Calculated properties

| Formula | Space group | Functional | Result |
|---|---|---|---|
| rhombohedral Ba3SrZn2W2O12 | R3m | DFT (r2SCAN) | nearest-neighbour W–O distance 1.92 Å; nearest-neighbour Zn–O distance 2.10 Å; nearest-neighbour Sr–O distance 2.83 Å; nearest-neighbour Ba–O distance 2.84 Å |
| NdOCl | P4/nmm | DFT (r2SCAN) | nearest-neighbour Nd–O distance 2.35 Å; nearest-neighbour Nd–Cl distance 3.09 Å |
| rhombohedral LiYS2 | R-3m | DFT (r2SCAN) | nearest-neighbour Y–S distance 2.73 Å; nearest-neighbour Li–S distance 2.74 Å |
| monoclinic Rb2Sc2InTe6 | C2/m | r2SCAN+rVV10 | nearest-neighbour Sc–Te distance 2.91 Å; nearest-neighbour In–Te distance 2.98 Å; nearest-neighbour Rb–Te distance 3.61 Å |
| BaVF6 | P-1 | r2SCAN+U | nearest-neighbour V–F distance 1.81 Å; nearest-neighbour Ba–F distance 2.77 Å |
| orthorhombic Ba3AlS4Cl | Pnma | r2SCAN+rVV10 | nearest-neighbour Al–S distance 2.21 Å; nearest-neighbour Ba–S distance 3.04 Å; nearest-neighbour Ba–Cl distance 3.15 Å |
| CsCoF3 | C2/m | r2SCAN+U | nearest-neighbour Co–F distance 2.04 Å; nearest-neighbour Cs–F distance 3.10 Å |
| EuAl3(BO3)4 | C2 | DFT (r2SCAN) | nearest-neighbour B–O distance 1.36 Å; nearest-neighbour Al–O distance 1.84 Å; nearest-neighbour Eu–O distance 2.33 Å |
| monoclinic NiPS3 | C2/m | r2SCAN+rVV10 | nearest-neighbour P–S distance 2.04 Å; nearest-neighbour Ni–S distance 2.44 Å |
| trigonal Cu2CoCrO4 | P-3m1 | r2SCAN+U | nearest-neighbour Cu–O distance 1.83 Å; nearest-neighbour Co–O distance 1.93 Å; nearest-neighbour Cr–O distance 1.97 Å |
| tetragonal GaTiTaO6 | P42nm | DFT (r2SCAN) | nearest-neighbour Ti–O distance 1.96 Å; nearest-neighbour Ga–O distance 1.97 Å; nearest-neighbour Ta–O distance 1.98 Å |
| tetragonal Li6MoN4 | P42/nmc | DFT (r2SCAN) | nearest-neighbour Mo–N distance 1.87 Å; nearest-neighbour Li–N distance 2.03 Å |